Calculated properties

Pt$_9$Zn$_2$Sn in P4/mmm, $\mathrm{Ni_{Pt}}$ (site 1 of 4), 1 in 18 / r²SCAN+rVV10 / substitution energy E$_{sub}$: 0.2 eV
Mg5Pt6Al in Immm / GGA-PBEsol / electronic density of states near the Fermi level (within about 0.4 eV): 0.217 states/eV per atom / G$_{Hill}$: 74.12 GPa / VRH-averaged elastic modulus E: 190.5 GPa / Hill-averaged Poisson ratio: 0.285 / longitudinal sound speed in the polycrystalline material: 4.515 km/s / aggregate shear-wave velocity V$_S$: 2.476 km/s
TiCu$_2$(010) in Cmcm, 11.3 Å film / r²SCAN / vacuum work function: 4.6 eV
Ge (germanium) in P-3m1, $\mathrm{Cr_{Ge}}$, 1 in 36 / optB86b-vdW+SOC (remark: doubtful: the moment doesn't fit the electron count, so bands are partly filled on this k-mesh) / M$_{tot}$ per cell: 2.624 μ_B / maximum atom-resolved spin moment: 2.821 μ_B / magnitude of the largest atomic orbital magnetic moment: 0.018 μ_B
Au$_2$Ag$_7$ in P-62m, $\mathrm{Pt_{Ag}}$ (11-fold site), 1 in 21 / GGA-PBEsol / substitution energy E$_{sub}$: 0.0 eV
Fe$_3$IrSi$_4$ in R3, neutral $\mathrm{Fe_{Ir}}$, 32-atom cell / r²SCAN / electronic density of states near the Fermi level (within about 0.4 eV): 0.527 states/eV per atom / spin polarization near E$_F$: -55.13 % / M$_{tot}$ per cell: 13.39 μ_B / maximum atom-resolved spin moment: 1.450 μ_B
6R-tantalum disulfide in R3m, $\mathrm{F_{S}}$ (site 4 of 4), 1 in 16 / HSE06+D3(BJ) / electronic density of states near the Fermi level (within about 0.4 eV): 0.370 states/eV per atom
InGaZnO$_4$ (IGZO) in R3m, $\mathrm{Hf_{Zn}}$, 1 in 4 / GGA-PBEsol / substitution energy E$_{sub}$: -2.4 eV
VSn$_3$S$_3$Se$_5$ in Pm / rVV10 / mean layer spacing: 5.975 Å
AuCoF$_6$ in P-1, atomically thin sheet, 1 layer / HSE12 / calculated band gap: 4.2 eV
Sr$_3$LaRuZnO$_8$ in Amm2 / GGA-PBEsol / formation energy: -2.4 eV/atom
TiAu$_2$Cu in P4/mmm / r²SCAN / V/N: 16 Å^3/atom
Co$_8$Al in I4/mmm / SevenNet-l3i5 (machine-learned potential) / V/N: 11 Å^3/atom
Sc$_{12}$SbAsSe$_{10}$ in C2/m / PET-OMat-S (machine-learned potential) / formation energy: -1.5 eV/atom
BaAg$_3$In in I4mm / MACE-MPA-0 (machine-learned potential) (remark: doubtful: it relaxed to a cell whose proportions differ from the given one's by over 8%; without LO-TO splitting) / highest Γ-point phonon frequency: 130 cm⁻¹
CaMg$_5$Sn$_6$(010) in C2/m, 7.2 Å film / GGA-PBEsol / electronic density of states near the Fermi level (within about 0.2 eV): 0.511 states/eV per atom
Ag$_3$TeSe$_3$Cl in R3m / HSE06 / calculated band gap: 1.9 eV
ScAu$_8$Ag$_2$(100) in C2/m, 7.1 Å film / r²SCAN / surface energy: 1.1 J m-2
ZrTaC2 in P4/nmm, (100) surface, 9.6 Å film / HSE06 / vacuum work function: 3.5 eV
AuAgSb in F-43m / PET-MAD-S 1.6 (machine-learned potential) / min. optical phonon freq. at Γ (imag. as negative): 100.7 cm⁻¹
MnFeGe in Pnma, Si substituting for Ge, 25% Si / PBEsol+DMFT / largest long-lived d-shell local moment in the paramagnetic state: 2.911 μ_B / maximum equal-time d-shell moment: 3.203 μ_B
Zr$_4$C$_2$SbS(11-20) in P-6m2, 8.5 Å film / HSE06 / vacuum work function: 3.6 eV
ScNiGa$_2$(010) in Cmcm, 9.5 Å film / PET-OMat-S (machine-learned potential) / surface energy: 1.1 J m-2
LaFe2Si in R-3m, (11-20) surface, 8.1 Å film / GGA-PBEsol / surface energy: 1.8 J m-2